First-principles data

crystal  space group  case  method  ionisation energy [eV]
In5P3Bi2  I-4m2  (100)-oriented surface, 8.8 Å film  revPBE  4.07
BiSbTe3  P2/m  2D slab, 1 layer  revPBE+D3(BJ)  5.07